compound; symmetry; case; method; remark; surface energy [J/m²]
HfTaGe; P4/nmm; (001)-oriented surface, t_film = 14.8 Å; HSE06; doubtful: it includes the strain energy of another functional's geometry; 2.35
CsRhSe2; P-3m1; (11-20) surface, 9.7 Å film; r²SCAN; -; 0.47
Mg2ScZn; I4/mmm; (100)-oriented surface, t_film = 6.8 Å; PBEsol; -; 1.17
Pd2Te3; P-3m1; (10-10)-oriented surface, t_film = 10.6 Å; HSE06; doubtful: it includes the strain energy of another functional's geometry; 0.25
Mg2Rh; I4/mmm; (110)-oriented surface, t_film = 6.7 Å; r²SCAN+rVV10; doubtful: it includes the strain energy of another functional's geometry; 1.60
AuSn3Sb; P2_1/c; (001)-oriented surface, t_film = 12.0 Å; HSE06; doubtful: it includes the strain energy of another functional's geometry; 0.35
ordered Mg0.5Zn0.5Se; Pna2_1; (010)-oriented surface, t_film = 8.2 Å; PBEsol; -; 0.40
V2MoCr; Fm-3m; (110) surface, 10.5 Å film; MACE-MPA-0 (machine-learned potential); -; 2.58
BaCaZnIn; F-43m; (110)-oriented surface, t_film = 8.3 Å; BEEF-vdW; doubtful: it includes the strain energy of another functional's geometry; 0.53
Hf6PtP2; P-62m; (10-10) surface, 12.7 Å film; PBEsol; -; 1.84
ordered PbS0.4Se0.2Te0.4; C2/m; (010)-oriented surface, t_film = 4.4 Å; PBEsol; -; 0.25
FrPbBi; Imm2; (100)-oriented surface, t_film = 10.3 Å; PET-MAD-S 1.6 (machine-learned potential); -; 0.17
Ti5Ru4Al; P4/mmm; (110)-oriented surface, t_film = 4.3 Å; HSE06; doubtful: it includes the strain energy of another functional's geometry; 2.42
AgAlS2; Pna2_1; (010)-oriented surface, t_film = 3.9 Å; HSE06; -; 0.42
RhCoNiAl3; P3m1; (11-20)-oriented surface, t_film = 8.2 Å; PBEsol; -; 1.88
TaMoB; Cmcm; (001)-oriented surface, t_film = 7.9 Å; r²SCAN+rVV10+SOC; -; 4.04
Cd4HgS3Se2; Imm2; (100) surface, 8.4 Å film; PBEsol; -; 0.34
RbCl2; I4/mmm; (100)-oriented surface, t_film = 11.2 Å; HISS; doubtful: it includes the strain energy of another functional's geometry; 0.25
Sc6IrCo5; Cmmm; (010)-oriented surface, t_film = 19.7 Å; BEEF-vdW; doubtful: it includes the strain energy of another functional's geometry; 1.83
Mg5PdCu4; P4/mmm; (110)-oriented surface, t_film = 8.8 Å; PET-OMat-S (machine-learned potential); -; 0.98
Fe8Sn; I4/mmm; (101) surface, 12.9 Å film; r²SCAN; -; 2.06
HfPd4In3; I4/mmm; (100)-oriented surface, t_film = 9.3 Å; PBEsol; -; 1.19
Sc3Mo4; I4/mmm; (100) surface, 7.9 Å film; HISS; doubtful: it includes the strain energy of another functional's geometry; 2.31
PdAu2Sn2Sb2; C2/m; (010)-oriented surface, t_film = 10.6 Å; PET-OMAD-S (machine-learned potential); -; 0.79
Ca2RhN2; I4/mmm; (001) surface, 12.2 Å film; PBEsol; -; 0.87
TiAgAl2; I-4m2; (100)-oriented surface, t_film = 7.8 Å; EAM (force field); -; 1.05
Hf3TiAs4; P3m1; (11-20) surface, 9.3 Å film; SOGGA; doubtful: it includes the strain energy of another functional's geometry; 1.76
FrCuO; Cmcm; (100) surface, 12.2 Å film; PBEsol; -; 0.20
Ba2AuP; R3m; (11-20)-oriented surface, t_film = 11.4 Å; LDA; doubtful: it includes the strain energy of another functional's geometry; 0.44
TiTaB3; Cmcm; (001)-oriented surface, t_film = 9.2 Å; MACE-MPA-0 (machine-learned potential); -; 3.56
C40 CrSi2; P6222; (0001) surface, 10.5 Å film; PBEsol; -; 2.17
Sc2Au3Ag; P4mm; (110) surface, 5.0 Å film; HSE06; doubtful: it includes the strain energy of another functional's geometry; 1.14